Calculated properties

orthorhombic Ba3Hf2S7 in Cmmm, #65 by r²SCAN+rVV10 -> hole DOS mass m_dh 5.5 m0, 300 K effective density of valence-band states N_V 3.2e+20 cm^-3, VB1–VB2 splitting 0.10 eV
monoclinic CaBiBS4 in C2/m, #12 by r²SCAN+rVV10 -> hole DOS mass m_dh 1.7 m0, 300 K effective density of valence-band states N_V 5.6e+19 cm^-3, VB1–VB2 splitting 0.23 eV
PbTe in Cmcm by r²SCAN+rVV10 -> hole DOS mass m_dh 0.99 m0, 300 K effective density of valence-band states N_V 2.5e+19 cm^-3, VB1–VB2 splitting 0.08 eV
orthorhombic (NH4)2Cd3(SO4)3(OH)2·2H2O in Cmc21, #36 by r²SCAN+rVV10 -> hole DOS mass m_dh 12 m0, 300 K effective density of valence-band states N_V 1e+21 cm^-3, VB1–VB2 splitting 0.00 eV
Li2SeO3 in P-1 by r²SCAN+rVV10 -> hole DOS mass m_dh 3.4 m0, 300 K effective density of valence-band states N_V 1.6e+20 cm^-3, VB1–VB2 splitting 0.73 eV
VSbS4 in C2/m by r²SCAN+rVV10 -> hole DOS mass m_dh 5.6 m0, 300 K effective density of valence-band states N_V 3.3e+20 cm^-3, ΔE to next VB (same spin) 0.04 eV
orthorhombic CuP2Se in Pbca, #61 by r²SCAN+rVV10 -> hole DOS mass m_dh 1.4 m0, 300 K effective density of valence-band states N_V 4e+19 cm^-3, VB1–VB2 splitting 0.00 eV
KC2O4N5·2H2O in P1 by r²SCAN+rVV10 -> hole DOS mass m_dh 14 m0, 300 K effective density of valence-band states N_V 1.3e+21 cm^-3, VB1–VB2 splitting 0.01 eV
orthorhombic PBr5 (phosphorus(V) bromide) in Pbcm, #57 by r²SCAN+rVV10 -> hole DOS mass m_dh 4.6 m0, 300 K effective density of valence-band states N_V 2.5e+20 cm^-3, VB1–VB2 splitting 0.00 eV
monoclinic C6H6N4O3Pb in P21/c, #14 by r²SCAN+rVV10 -> hole DOS mass m_dh 3.3 m0, 300 K effective density of valence-band states N_V 1.5e+20 cm^-3, VB1–VB2 splitting 0.16 eV
monoclinic Ag4SCl2 in P21/m, #11 by r²SCAN+rVV10 -> hole DOS mass m_dh 3.0 m0, 300 K effective density of valence-band states N_V 1.3e+20 cm^-3, VB1–VB2 splitting 0.58 eV
monoclinic PuVCl5 in P21/m, #11 by r²SCAN+U+rVV10 -> hole DOS mass m_dh 8.0 m0, 300 K effective density of valence-band states N_V 5.6e+20 cm^-3, ΔE to next VB (same spin) 0.00 eV
ZnIn2TeS3 in P2/m by r²SCAN+rVV10 -> hole DOS mass m_dh 1.5 m0, 300 K effective density of valence-band states N_V 4.8e+19 cm^-3, VB1–VB2 splitting 0.01 eV
orthorhombic GeSe (germanium monoselenide) in Pmmn, #59 by r2SCAN meta-GGA -> hole DOS mass m_dh 0.18 m0, 300 K effective density of valence-band states N_V 1.9e+18 cm^-3, VB1–VB2 splitting 0.49 eV
Hg2IrBr8 in C2/m by r²SCAN+rVV10 -> hole DOS mass m_dh 4.1 m0, 300 K effective density of valence-band states N_V 2.1e+20 cm^-3, ΔE to next VB (same spin) 0.00 eV
triclinic NaCu2HfCl8 in P-1, #2 by r²SCAN+rVV10 -> hole DOS mass m_dh 6.8 m0, 300 K effective density of valence-band states N_V 4.5e+20 cm^-3, ΔE to next VB (same spin) 0.36 eV
triclinic In2SiS3 in P-1, #2 by r²SCAN+rVV10 -> hole DOS mass m_dh 1.4 m0, 300 K effective density of valence-band states N_V 4.3e+19 cm^-3, VB1–VB2 splitting 0.39 eV
monoclinic VOF3 (vanadyl trifluoride) in Cm, #8 by r²SCAN+rVV10 -> hole DOS mass m_dh 6.2 m0, 300 K effective density of valence-band states N_V 3.9e+20 cm^-3, VB1–VB2 splitting 0.19 eV
monoclinic PbH3SBr3 in Cm, #8 by r²SCAN+rVV10 -> hole DOS mass m_dh 1.4 m0, 300 K effective density of valence-band states N_V 4.3e+19 cm^-3, VB1–VB2 splitting 0.26 eV
triclinic C14H8Ag2N8 in P-1, #2 by r²SCAN+rVV10 -> hole DOS mass m_dh 5.4 m0, 300 K effective density of valence-band states N_V 3.1e+20 cm^-3, VB1–VB2 splitting 0.02 eV
monoclinic Tl2Ca(SeO3)2 in C2/m, #12 by r²SCAN+rVV10 -> hole DOS mass m_dh 2.2 m0, 300 K effective density of valence-band states N_V 8.5e+19 cm^-3, VB1–VB2 splitting 0.32 eV
monoclinic Pu(SO4)(TeO3) in P21/c, #14 by r²SCAN+rVV10 -> hole DOS mass m_dh 4.4 m0, 300 K effective density of valence-band states N_V 2.3e+20 cm^-3, ΔE to next VB (same spin) 0.00 eV, energy offset to the valence-band maximum of the other spin channel 0.61 eV
orthorhombic LaBi3O4I4 in Amm2, #38 by r²SCAN+rVV10 -> hole DOS mass m_dh 3.5 m0, 300 K effective density of valence-band states N_V 1.6e+20 cm^-3, VB1–VB2 splitting 0.13 eV
orthorhombic ErSCl in Pmmn, #59 by r²SCAN+rVV10 -> hole DOS mass m_dh 2.3 m0, 300 K effective density of valence-band states N_V 8.8e+19 cm^-3, VB1–VB2 splitting 0.01 eV